Simulation summary

compound, symmetry, system, theory, result
CFeY, "P4_2/mmc, #131", "Lu_Y defect, site fraction 1/8", r²SCAN+rVV10, "near-Fermi-level density of states (DOS, window half-width ≈ 0.4 eV) 0.640 states/eV per atom; spin polarization around the Fermi energy -44.47 %; cell spin magnetic moment 12.71 μ_B; largest local magnetic moment (spin contribution) 1.861 μ_B"
HfTiN, C2/m, -, SOGGA11, "near-Fermi-level density of states (DOS, window half-width ≈ 0.4 eV) 0.693 states/eV per atom"
Ca3Cu4, "R-3, #148", -, rev-vdW-DF2, "near-Fermi-level density of states (DOS, window half-width ≈ 0.4 eV) 0.480 states/eV per atom"
Ca2In8Sn, "Cmmm, #65", -, DFT-LDA, "near-Fermi-level density of states (DOS, window half-width ≈ 0.4 eV) 0.503 states/eV per atom"
C5Ta4Zr, "I4/mmm, #139", "Ti_Ta defect (site 2 of 2), site fraction 1/20", HSE06 hybrid DFT, "near-Fermi-level density of states (DOS, window half-width ≈ 0.4 eV) 0.246 states/eV per atom"
B2PV5, "I4/mcm, #140", -, r2SCAN meta-GGA, "near-Fermi-level density of states (DOS, window half-width ≈ 0.4 eV) 0.333 states/eV per atom"
rock-salt CZr, -, -, LAK, "near-Fermi-level density of states (DOS, window half-width ≈ 0.4 eV) 0.136 states/eV per atom"
Ti3SiN2, P63/mmc, "neutral Ti vacancy (3-fold site), 48-atom cell", GGA-PBEsol, "near-Fermi-level density of states (DOS, window half-width ≈ 0.4 eV) 0.394 states/eV per atom"
CN6Ta5W2, "P3m1, #156", "Nb_Ta defect (site 3 of 5), 20% Nb doping", r²SCAN+SOC, "near-Fermi-level density of states (DOS, window half-width ≈ 0.4 eV) 0.285 states/eV per atom"
Co2ZnZr3, "P4/mmm, #123", "N_i× defect, 24-atom supercell", r²SCAN+rVV10, "near-Fermi-level density of states (DOS, window half-width ≈ 0.4 eV) 0.825 states/eV per atom"
Ag7AuGe2Sb, "Cm, #8", -, GGA-PBEsol, "near-Fermi-level density of states (DOS, window half-width ≈ 0.4 eV) 0.324 states/eV per atom; Voigt–Reuss–Hill shear modulus 19.20 GPa; Young's modulus (Voigt–Reuss–Hill average) 54.33 GPa; highest Γ-point phonon frequency of the simulation cell 146.1 cm-1; Voigt-Reuss-Hill Poisson ratio ν_VRH 0.415; polycrystalline longitudinal sound velocity 3.547 km s⁻¹"
Cd2Cu3MgY3, "Amm2, #38", -, OFR2, "near-Fermi-level density of states (DOS, window half-width ≈ 0.4 eV) 0.736 states/eV per atom; mixing energy relative to MgYCu and CdYCu in the P-62m structure -5.900 meV/atom"